compound & system & functional & remark & result \\
\hline
surface dissociation step CH₂CHCH₂* + * → CH₂CHCH* + H* on Co/Si-terminated CoSi₂(110) & - & harmonic transition-state theory on rev-vdW-DF2 & this method missed its lab check on barriers & 200 °C forward rate constant, log10(k/s⁻¹) 6.3; 300 °C forward rate constant, log10(k/s⁻¹) 7.4; 400 °C forward rate constant, log10(k/s⁻¹) 8.2; base-10 logarithm of the per-site reverse rate constant in s⁻¹ at 300 °C and unit coverages 5.3 \\
the reaction AlH3(N(CH3)3)* → AlH3* + N(CH3)3* on Al-terminated Al3Ti(110) precovered with 6.4 I per nm² & 1.4 nm² cell & harmonic transition-state theory on optB88-vdW//rev-vdW-DF2 & the same calculation in rev-vdW-DF2 missed its lab check on clean surfaces' barriers; an adsorbed state may be short-lived; the layer has a lower arrangement that the search missed; only an estimate, as no saddle converged; may be too fast, as any rise to the separated fragments isn't counted & 200 °C forward rate constant, log10(k/s⁻¹) 4.9; 300 °C forward rate constant, log10(k/s⁻¹) 6.6; 400 °C forward rate constant, log10(k/s⁻¹) 7.8 \\
reaction Rh(acac)(cod)* → Rh(cyclo[CCH2CH2CHCHCH2CH2CH])(acac)* + H* on Rh(211) precovered with 1.1 acac per nm² & 1.78 nm² cell, acac: acetylacetonate, cod: 1,5-cyclooctadiene & harmonic transition-state theory on optB88-vdW//rev-vdW-DF2 & the same calculation in rev-vdW-DF2 missed its lab check on clean surfaces' barriers; may be too fast, as any rise to the separated fragments isn't counted & 200 °C forward rate constant, log10(k/s⁻¹) 10.8; 300 °C forward rate constant, log10(k/s⁻¹) 11.3; 400 °C forward rate constant, log10(k/s⁻¹) 11.6; log10 of the reactive sticking coefficient at 300 °C, neglecting site blocking by the layer 0.0 \\
bond-breaking step Si₂H₆* → SiH₃SiH₂* + H* on iodine-precovered molybdenum (110), 6.2 I nm⁻² & in-plane cell area 1.12 nm² & harmonic transition-state theory on r2SCAN+rVV10//rev-vdW-DF2 & the same calculation in rev-vdW-DF2 missed its lab check on clean surfaces' barriers; it may split as it lands; the saddle is mainly another motion than the bond's breaking; may be too fast, as any rise to the separated fragments isn't counted; a reactant or product has no intact minimum & 200 °C forward rate constant, log10(k/s⁻¹) 10.1; 300 °C forward rate constant, log10(k/s⁻¹) 10.2; 400 °C forward rate constant, log10(k/s⁻¹) 10.3 \\
RuOF₄* + Zn* → RuOF₃* + ZnF* on Ru(0001) (15.7 Zn/nm² precoverage) & in-plane cell area 1.02 nm² & harmonic transition-state theory on r2SCAN+rVV10//rev-vdW-DF2 & the same calculation in rev-vdW-DF2 missed its lab check on clean surfaces' barriers; an adsorbed state may be short-lived; the path may rise further; the barrier may be too low, as DFT didn't follow the whole path; a lower minimum lies just before the saddle; only an estimate, as no saddle converged; may be too fast, as any rise to the separated fragments isn't counted & log10(k_f/s⁻¹) at 200 °C, per site at unit coverages 13.0; log10(k_f/s⁻¹) at 300 °C, per site at unit coverages 13.1; log10(k_f/s⁻¹) at 400 °C, per site at unit coverages 13.1 \\
bond cleavage in adsorbed SiFCH₃ yielding SiCH₃* + F* on the Mo/Si termination of tetragonal MoSi₂(110) & - & harmonic transition-state theory on r2SCAN+rVV10//rev-vdW-DF2 & the same calculation in rev-vdW-DF2 missed its lab check on barriers & 200 °C forward rate constant, log10(k/s⁻¹) 7.4; 300 °C forward rate constant, log10(k/s⁻¹) 8.3; 400 °C forward rate constant, log10(k/s⁻¹) 8.8; base-10 logarithm of the per-site reverse rate constant in s⁻¹ at 300 °C and unit coverages 8.2 \\
the reaction C2H5* → CH3* + CH2* on Al/Cu-terminated η2-CuAl(001) (axes b < c < a) & - & harmonic transition-state theory on optB88-vdW//rev-vdW-DF2 & the same calculation in rev-vdW-DF2 missed its lab check on barriers & 200 °C forward rate constant, log10(k/s⁻¹) -11.4; 300 °C forward rate constant, log10(k/s⁻¹) -7.2; 400 °C forward rate constant, log10(k/s⁻¹) -4.2; base-10 logarithm of the per-site reverse rate constant in s⁻¹ at 300 °C and unit coverages -8.8 \\
surface dissociation step Al(C₂H₅)₃F* + * → Al(C₂H₅)₃* + F* on Al/Ru-terminated RuAl(110) & - & harmonic transition-state theory on RPBE//rev-vdW-DF2 & a bond is so stretched that an adsorbate may be little more than its pieces & 200 °C forward rate constant, log10(k/s⁻¹) 10.4; 300 °C forward rate constant, log10(k/s⁻¹) 10.8; 400 °C forward rate constant, log10(k/s⁻¹) 11.1 \\
the reaction Ir(CH2CHCH2)(CO)3* → Ir(CH2CHCH)(CO)3* + H* on Ir(100) & - & harmonic transition-state theory on rev-vdW-DF2 & this method missed its lab check on barriers; it probably has a faster way to split & 200 °C forward rate constant, log10(k/s⁻¹) 9.5; 300 °C forward rate constant, log10(k/s⁻¹) 10.1; 400 °C forward rate constant, log10(k/s⁻¹) 10.5; base-10 logarithm of the per-site reverse rate constant in s⁻¹ at 300 °C and unit coverages 4.3; log10 of the reactive sticking coefficient at 300 °C 0.0 \\
reaction TiCpCl3* + H* → TiCl3* + CpH* on Si/Ti-terminated C54-TiSi2(131) (axes a < b < c) & - & harmonic transition-state theory on RPBE//rev-vdW-DF2 & the saddle is only one stage's, and another may be higher; DFT didn't follow the whole path & log10(k_f/s⁻¹) at 200 °C, per site at unit coverages -7.2; log10(k_f/s⁻¹) at 300 °C, per site at unit coverages -3.8; log10(k_f/s⁻¹) at 400 °C, per site at unit coverages -1.4; base-10 logarithm of the per-site reverse rate constant in s⁻¹ at 300 °C and unit coverages -11.1 \\
bond scission step AlI₃* → AlI₂* + I* on the Al/Co-terminated (110) facet of CoAl decorated with Al adatoms at 14.3 nm⁻² & in-plane cell area 0.91 nm² & harmonic transition-state theory on r2SCAN+rVV10//rev-vdW-DF2 & the same calculation in rev-vdW-DF2 missed its lab check on clean surfaces' barriers; the slab's lower magnetic state isn't used; may be too fast, as any rise to the separated fragments isn't counted & 200 °C forward rate constant, log10(k/s⁻¹) 11.5; 300 °C forward rate constant, log10(k/s⁻¹) 11.7; 400 °C forward rate constant, log10(k/s⁻¹) 11.8; log10 of the reactive sticking coefficient at 300 °C 0.0 \\
reaction AlH₂(dmap)* → AlH₂* + dmap* on Ni(111) & dmap: 1-dimethylamino-2-propoxide & harmonic transition-state theory on r2SCAN+rVV10//rev-vdW-DF2 & the same calculation in rev-vdW-DF2 missed its lab check on barriers; only an estimate, as no saddle converged; a reactant or product has no intact minimum; further bonds break past the saddle & 200 °C forward rate constant, log10(k/s⁻¹) -5.0; 300 °C forward rate constant, log10(k/s⁻¹) -1.9; 400 °C forward rate constant, log10(k/s⁻¹) 0.3; log10 of the reactive sticking coefficient at 300 °C 0.0 \\
*MoOCl₃ → *MoCl₃ + *O on Mo₅Si₃(110) (Si-terminated) & - & harmonic transition-state theory on optB88-vdW//rev-vdW-DF2 & the same calculation in rev-vdW-DF2 missed its lab check on barriers; a bond is so stretched that an adsorbate may be little more than its pieces; the barrier may be far too high, as the path may not begin at the reactant's lowest pose & 200 °C forward rate constant, log10(k/s⁻¹) 5.4; 300 °C forward rate constant, log10(k/s⁻¹) 6.7; 400 °C forward rate constant, log10(k/s⁻¹) 7.6 \\
reaction Al(CH3CH(CH2)CH3)2(hfac)* → Al(CH3CH(CH2)CH3)2* + hfac* on Al/Cu-terminated θ-CuAl2(101) & hfac: hexafluoroacetylacetonate & harmonic transition-state theory on rev-vdW-DF2 & this method missed its lab check on barriers; the surface itself rearranges; DFT didn't follow the whole path & 200 °C forward rate constant, log10(k/s⁻¹) 3.3; 300 °C forward rate constant, log10(k/s⁻¹) 5.3; 400 °C forward rate constant, log10(k/s⁻¹) 6.7; base-10 logarithm of the per-site reverse rate constant in s⁻¹ at 300 °C and unit coverages 7.5; log10 of the reactive sticking coefficient at 300 °C 0.0 \\
reaction HfNI* + H* → HfN* + HI* on Hf/N-terminated HfN(100) & - & harmonic transition-state theory on RPBE//rev-vdW-DF2 & freeing the products takes more than this barrier; the path's real top is probably higher; only an estimate, as no saddle converged; a reactant or product has no intact minimum & log10(k_f/s⁻¹) at 200 °C, per site at unit coverages -16.5; log10(k_f/s⁻¹) at 300 °C, per site at unit coverages -11.5; log10(k_f/s⁻¹) at 400 °C, per site at unit coverages -8.0 \\
reaction Si₂Cl₆* → SiCl₂SiCl₃* + Cl* on Ni/Si-terminated NiSi(111) precovered with 1.9 (Cp) per nm² & in-plane cell area 1.54 nm² & harmonic transition-state theory on rev-vdW-DF2 & this method missed its lab check on clean surfaces' barriers; may be too fast, as any rise to the separated fragments isn't counted & 200 °C forward rate constant, log10(k/s⁻¹) 7.1; 300 °C forward rate constant, log10(k/s⁻¹) 8.0; 400 °C forward rate constant, log10(k/s⁻¹) 8.6; log10 of the reactive sticking coefficient at 300 °C, neglecting site blocking by the layer -3.6 \\
*CH₄ → *CH₃ + *H on Ni₂Al₃(101̄1) (Al-terminated) & - & harmonic transition-state theory on rev-vdW-DF2 & this method missed its lab check on barriers & 200 °C forward rate constant, log10(k/s⁻¹) 0.0; 300 °C forward rate constant, log10(k/s⁻¹) 1.7; 400 °C forward rate constant, log10(k/s⁻¹) 2.9; base-10 logarithm of the per-site reverse rate constant in s⁻¹ at 300 °C and unit coverages -1.0; log10 of the reactive sticking coefficient at 300 °C -9.5 \\
hydrogen transfer to the surface (Ni(CH₂CHCH₂)₂* → Ni(CH₂CHCH₂)(CH₂CCH₂)* + H*) on Si-terminated NiSi₂(111) with an initial Si adatom density of 15.6 nm⁻² & in-plane cell area 1.15 nm² & harmonic transition-state theory on RPBE//rev-vdW-DF2 & the barrier may be too low, as DFT didn't follow the whole path; may be too fast, as any rise to the separated fragments isn't counted & 200 °C forward rate constant, log10(k/s⁻¹) -1.6; 300 °C forward rate constant, log10(k/s⁻¹) 1.2; 400 °C forward rate constant, log10(k/s⁻¹) 3.2; log10 of the reactive sticking coefficient at 300 °C -12.8 \\
reaction Ni(Me-amd)2* → Ni(Me-amd)* + Me-amd* on Al/Ni-terminated NiAl(110) precovered with 7.3 CH3 per nm² & 1.64 nm² cell, Me-amd: N,N'-dimethylacetamidinate & harmonic transition-state theory on optB88-vdW//rev-vdW-DF2 & the same calculation in rev-vdW-DF2 missed its lab check on clean surfaces' barriers; the surface itself rearranges; a bond is so stretched that an adsorbate may be little more than its pieces; the layer rearranges into a higher form than its reference, and a lower one may exist; may be too fast, as any rise to the separated fragments isn't counted & 200 °C forward rate constant, log10(k/s⁻¹) 11.2; 300 °C forward rate constant, log10(k/s⁻¹) 11.8; 400 °C forward rate constant, log10(k/s⁻¹) 12.3 \\
the reaction Mo(NH)I3* → MoNI3* + H* on Mo/N-terminated β-Mo2N(001) & - & harmonic transition-state theory on RPBE//rev-vdW-DF2 & the program warned about an electronic state; further bonds break past the saddle & 200 °C forward rate constant, log10(k/s⁻¹) 3.8; 300 °C forward rate constant, log10(k/s⁻¹) 5.5; 400 °C forward rate constant, log10(k/s⁻¹) 6.6; base-10 logarithm of the per-site reverse rate constant in s⁻¹ at 300 °C and unit coverages 4.9 \\
reaction AlH3(N(CH3)3)* → AlH2(N(CH3)3)* + H* on Al/Ir-terminated IrAl(110) precovered with 2.9 PF3 per nm² & in-plane cell area 1.02 nm² & harmonic transition-state theory on optB88-vdW//rev-vdW-DF2 & the same calculation in rev-vdW-DF2 missed its lab check on clean surfaces' barriers; a bond is so stretched that an adsorbate may be little more than its pieces; it may split as it lands; may be too fast, as any rise to the separated fragments isn't counted & 200 °C forward rate constant, log10(k/s⁻¹) 10.7; 300 °C forward rate constant, log10(k/s⁻¹) 11.1; 400 °C forward rate constant, log10(k/s⁻¹) 11.4 \\
reaction Co(iPr-amd)2* → Co(CH3CH(CH3)NC(CH3)NC(CH3)CH3)(iPr-amd)* + H* on Co/Si-terminated CoSi(100) precovered with 2.6 CH3 per nm² & 1.56 nm² cell, iPr-amd: N,N'-diisopropylacetamidinate & harmonic transition-state theory on RPBE//rev-vdW-DF2 & a bond is so stretched that an adsorbate may be little more than its pieces; the barrier may be far too high, as the path may not begin at the reactant's lowest pose; may be too fast, as any rise to the separated fragments isn't counted; may be bound too weakly, as this method favours another spin; the reactant is unbound in this method, so this means little & 200 °C forward rate constant, log10(k/s⁻¹) 7.8; 300 °C forward rate constant, log10(k/s⁻¹) 8.8; 400 °C forward rate constant, log10(k/s⁻¹) 9.6 \\
the reaction Sc(acac)3* → Sc(CH3C(O)CHC(CH2)O)(acac)2* + H* on Sc/Si-terminated ScSi(010) (axes c < a < b) & acac: acetylacetonate & harmonic transition-state theory on rev-vdW-DF2 & this method missed its lab check on barriers & 200 °C forward rate constant, log10(k/s⁻¹) 6.8; 300 °C forward rate constant, log10(k/s⁻¹) 7.9; 400 °C forward rate constant, log10(k/s⁻¹) 8.8; base-10 logarithm of the per-site reverse rate constant in s⁻¹ at 300 °C and unit coverages 3.8; log10 of the reactive sticking coefficient at 300 °C 0.0 \\
the reaction (CH3)2NNH2* → CH3N(CH2)NH2* + H* on Co(0001) & - & harmonic transition-state theory on r2SCAN+rVV10//rev-vdW-DF2 & the same calculation in rev-vdW-DF2 missed its lab check on barriers & 200 °C forward rate constant, log10(k/s⁻¹) 4.7; 300 °C forward rate constant, log10(k/s⁻¹) 6.1; 400 °C forward rate constant, log10(k/s⁻¹) 7.1; base-10 logarithm of the per-site reverse rate constant in s⁻¹ at 300 °C and unit coverages 4.1; log10 of the reactive sticking coefficient at 300 °C 0.0 \\
dissociation of adsorbed AlCl₃ into AlCl₂* and Cl* on Al-terminated Al₃Ta(110) bearing 3.6 N(CH₃)₂ per nm² & in-plane cell area 1.4 nm² & harmonic transition-state theory on RPBE//rev-vdW-DF2 & no saddle, and the path may rise further; may be too fast, as any rise to the separated fragments isn't counted & 200 °C forward rate constant, log10(k/s⁻¹) 2.4; 300 °C forward rate constant, log10(k/s⁻¹) 4.1; 400 °C forward rate constant, log10(k/s⁻¹) 5.4; log10 of the reactive sticking coefficient at 300 °C, neglecting site blocking by the layer -13.5 \\
the reaction CH3C(CH)NH2* → CH3C(C)NH2* + H* on Pt(111) & - & harmonic transition-state theory on r2SCAN+rVV10//rev-vdW-DF2 & the same calculation in rev-vdW-DF2 missed its lab check on barriers & 200 °C forward rate constant, log10(k/s⁻¹) 10.5; 300 °C forward rate constant, log10(k/s⁻¹) 11.2; 400 °C forward rate constant, log10(k/s⁻¹) 11.7; base-10 logarithm of the per-site reverse rate constant in s⁻¹ at 300 °C and unit coverages 4.7 \\
reaction SiHCl3* → SiHCl2* + Cl* on Si-terminated IrSi(011) (axes b < a < c) precovered with 7.6 Cl per nm² & in-plane cell area 1.57 nm² & harmonic transition-state theory on rev-vdW-DF2 & this method missed its lab check on clean surfaces' barriers; the layer rearranges into a higher form than its reference, and a lower one may exist; may be too fast, as any rise to the separated fragments isn't counted & 200 °C forward rate constant, log10(k/s⁻¹) -6.1; 300 °C forward rate constant, log10(k/s⁻¹) -3.0; 400 °C forward rate constant, log10(k/s⁻¹) -0.9; log10 of the reactive sticking coefficient at 300 °C, neglecting site blocking by the layer -16.6 \\
the reaction SiBrCH3* → CH3* + SiBr* on W(110) & - & harmonic transition-state theory on RPBE//rev-vdW-DF2 & the path may rise further; only an estimate, as no saddle converged & 200 °C forward rate constant, log10(k/s⁻¹) 11.9; 300 °C forward rate constant, log10(k/s⁻¹) 12.2; 400 °C forward rate constant, log10(k/s⁻¹) 12.4; base-10 logarithm of the per-site reverse rate constant in s⁻¹ at 300 °C and unit coverages -16.5 \\
dissociation of adsorbed AlClI₃ into AlClI₂* and I* on Al-terminated ZrAl₃(110) (D0₂₃ structure) & - & harmonic transition-state theory on RPBE//rev-vdW-DF2 & an earlier saddle may be higher & 200 °C forward rate constant, log10(k/s⁻¹) 10.1; 300 °C forward rate constant, log10(k/s⁻¹) 10.6; 400 °C forward rate constant, log10(k/s⁻¹) 10.9; base-10 logarithm of the per-site reverse rate constant in s⁻¹ at 300 °C and unit coverages 0.6 \\
reaction SiH3N(CH3)2* → SiH2N(CH3)2* + H* on Si-terminated MnP-type RhSi(011) (axes b < a < c) precovered with 3.8 PF3 per nm² & in-plane cell area 1.58 nm² & harmonic transition-state theory on RPBE//rev-vdW-DF2 & the layer rearranges into a higher form than its reference, and a lower one may exist; an adsorbed state may be short-lived; it may split as it lands; may be too fast, as any rise to the separated fragments isn't counted; the reactant is unbound in this method, so this means little & 200 °C forward rate constant, log10(k/s⁻¹) 12.9; 300 °C forward rate constant, log10(k/s⁻¹) 12.9; 400 °C forward rate constant, log10(k/s⁻¹) 13.0 \\